Computed values

| compound | system | theory | remark | harm. freq. [cm-1] |
|---|---|---|---|---|
| α-cristobalite SiO₂(101) surface with 4.9 single silanol groups per nm² | band of the bend of OH bonded to Ga and Si (one mode per cell) at the reacting site before the step Ga-O-H* + HfCl4 → Ga-O-HfCl3* + HCl (earlier: GaMe3 binds at O-H and loses Me as CH4, then H2O replaces the grafted group's Me with OH, releasing CH4 (twice)), 1.6 nm² supercell | rev-vdW-DF2 | such values missed their lab check in r2SCAN+rVV10 | 1138 |